First-principles data

fluorine-terminated silicon (100) in the 2×1 reconstruction (one F at each end of every dimer), one impact of a neutral 15 eV Ar atom, incident along the normal, on a line that passes 1.31 Å from Si 2.5 Å below the top and 0.63 Å from Si 3.9 Å below the top, slab at 0 K, depths below the host's highest atom, negative above it | r²SCAN molecular dynamics (remark: one trajectory, not a mean) | PE gain (t = 265.6 fs) 6.53 eV | PE gain (t = 307.6 fs) 4.66 eV
bare W(100) slab, one impact of a neutral 8 eV He atom, projectile launched perpendicular to the surface, aimed to miss top-layer tungsten by 0.70 Å and tungsten 1.5 Å deep by 1.57 Å, 0 K substrate, depths taken from the highest host atom, negative above it | r²SCAN molecular dynamics (remark: one trajectory, not a mean) | PE gain (t = 96.1 fs) 0.23 eV